Calculated properties

Calculations on an O atom (bonded to 2 In and 1 Zn; to 2 In and 2 Zn without the defect; 2.23 Å from the defect) at an O vacancy (charge +2; the missing O was bonded to 2 In and 2 Zn; nearest metals In at 2.4 Å, Zn at 2.4 Å, In at 2.4 Å, Zn at 2.5 Å and Zn at 3.2 Å) in a-InGaZnO₄ (cooling rate 270 K/ps) with r2SCAN (remark: not checked against measurements; a learned potential made the glass; without the cell's charged background, about 0.2 eV higher per unit of positive charge; with the core hole its sign may differ) yield an initial-state contribution to the O 1s binding energy shift from the average over O atoms in the defect-free film of -0.17 eV and an initial-state O 1s core-level binding energy shift relative to the same atom in the defect-free structure of -0.18 eV.